Simulation summary

crystal & space group & method & wavelength of the reflectance dip [nm] & R at the reflectance dip [%] \\
\hline
Ga$_4$InCa$_5$ & P4/mmm & r2SCAN & 480 & 45 \\